When LiTlMnBr6 in P312, trigonal is calculated with r2SCAN+U+rVV10, the mean combined spin moment of each Mn atom and the polarization it induces is 5 Bohr magnetons.

When Pt12AuSb3 in P4/mmm, tetragonal is calculated with r²SCAN, the mean Bader atomic volume of platinum is 16.9 Å^3, the mean Bader atomic volume of gold is 16.1 Å^3 and the mean Bader atomic volume of antimony is 15.0 Å^3.